Simulation summary

[DFT-PBEsol] BaZn2P2 [I4/mmm], neutral Zn vacancy, 25-atom cell (remark: doubtful): density of states within about 0.4 eV of the Fermi level = 0.293 states/eV per atom
[DFT-PBEsol] Sc3SN2 [#71]: density of states within about 0.4 eV of the Fermi level = 0.223 states/eV per atom, energy of mixing from ScS and ScN in the Fm-3m structure = 110.9 meV/atom
[DFT-PBEsol] HfZrTaS6, neutral S vacancy (next to 1 Hf and 2 Zr) in a sheet, 27-atom cell (remark: doubtful): density of states within about 0.4 eV of the Fermi level = 0.379 states/eV per atom
[PBE+D3(BJ)] WTiS2Te2 [P-6m2]: density of states within about 0.4 eV of the Fermi level = 0.624 states/eV per atom, spin polarisation near the Fermi level = 10.15 %, largest spin moment on one atom = 0.194 μB
[rev-vdW-DF2] MoWTi2Te8 [#156], P_Te center (site 1 of 8), sublattice concentration 1/24: density of states within about 0.4 eV of the Fermi level = 0.434 states/eV per atom
[DFT-PBEsol] Pt5Ga3 [Cmmm], Si substituting for Ga (next to 2 Ga and 10 Pt), 1 in 12: density of states within about 0.4 eV of the Fermi level = 0.315 states/eV per atom
[DFT (LDA)] IrPtO4 [Cmmm], N substituting for O (next to 1 Ir and 2 Pt), 1 in 16: density of states within about 0.4 eV of the Fermi level = 0.524 states/eV per atom
[DFT (r2SCAN)] Mo2WC3 [#187], neutral V_Mo center, 24-atom host supercell: density of states within about 0.4 eV of the Fermi level = 0.257 states/eV per atom
[r2SCAN+D3(BJ)] MoZrS4 [#187], Se_S center (next to 3 Mo), sublattice concentration 1/16 (remark: doubtful): density of states within about 0.4 eV of the Fermi level = 0.162 states/eV per atom
[vdW-DF-cx] NbTiSr2O6 [#87], Ba_Sr center, sublattice concentration 1/6: density of states within about 0.4 eV of the Fermi level = 0.212 states/eV per atom
[DFT (r2SCAN)] SnPd2Li [#225], neutral V_Pd center, 32-atom host supercell: density of states within about 0.4 eV of the Fermi level = 0.361 states/eV per atom
[DFT-PBEsol] Ti4C3N [#221], vanadium dopant on a Ti site (next to 4 C and 2 N), sublattice concentration 1/16: density of states within about 0.4 eV of the Fermi level = 0.275 states/eV per atom
[DFT-PBEsol] CuTe, Cl_Te center in a sheet, 12.5% Cl doping: density of states within about 0.4 eV of the Fermi level = 0.291 states/eV per atom
[DFT (r2SCAN)] Mn2NiPd3Ge3 [Amm2]: density of states within about 0.4 eV of the Fermi level = 0.416 states/eV per atom, spin polarisation near the Fermi level = -40.57 %, largest spin moment on one atom = 3.802 μB
[PW91] Pd2Si [I4/mmm], under +1.5% of biaxial strain in the (001) plane: density of states within about 0.4 eV of the Fermi level = 0.419 states/eV per atom
[DFT-PBEsol] Ni2PtIrSi4 [#6], neutral Ni_Pt center, 32-atom host supercell: density of states within about 0.4 eV of the Fermi level = 0.270 states/eV per atom